First-principles data

r2SCAN+rVV10 run on PtO [P42/mmc] finished: density = 13.73 g/cm³, energy relative to competing phases = 103 meV/atom, crystal binding energy relative to isolated atoms = 4.86 eV per atom [experimental value: density 14.1 g/cm³ (tetragonal, 298 K)]
PBEsol+DMFT at 600 K with a fixed double counting run on orthorhombic PrMg2Ni [Cmcm, orthorhombic], double counting: fixed, bands: pbesol, kelvin: 600 (remark: 4f levels left out) finished: magnetic-ion contribution to the states at the poorer edge of the DMFT gap (0 if there is no gap or a wide band sets it) = 0.00 %